formula	space group	system	functional	result
Hf2NiAsP	P63/mmc	(10-10) surface, 13.0 Å film	PBEsol	WF 3.92 eV
AlGa$_3$N$_2$P$_2$	Amm2	point defect $\mathrm{Zn_{Ga}}$ (site 1 of 2), 1 out of 18	HSE06	theoretical energy separation between the highest filled and lowest empty states 0.000 eV
Y2ScAg	P4/mmm	-	HISS	average DOS within approximately ±0.2 eV of the Fermi level 1.001 states/eV per atom; mean Fermi velocity ⟨v$_F$⟩ 2.823 10⁵ m/s
PdTiP (0 0 1) surface	Pnma	thickness t = 7.3 Å	HSE06	average DOS within approximately ±0.2 eV of the Fermi level 0.465 states/eV per atom
Cu$_4$PtLa	P$\bar{6}$m2	point defect $\mathrm{Co_{Pt}}$, 1 out of 6	r2SCAN	lattice parameter a 5.157 Å; c 4.162 Å; mean distance between the dopant and its 6 nearest neighbours 2.510 Å; volumetric strain based on volume per atom -1.371 %
Hf2TaNb3N6	P3m1	Pb substituting for Hf (site 1 of 2), 1 in 8	PBEsol	substitutional energy 7.22 eV
Ni7Ru	P-6m2	-	PBEsol+SOC	magnetic moment 0.62 μB per atom
NbHf$_4$C$_4$	I4/m	-	r2SCAN+rVV10	average DOS within approximately ±0.4 eV of the Fermi level 0.375 states/eV per atom